Computed values

## Al6VTa (P4/mmm, tetragonal), Ge_{Al} (next to 8 Al and 4 V), 4.17% Ge
r2SCAN results
density of states within about 0.4 eV of the Fermi level: 0.235 states/eV per atom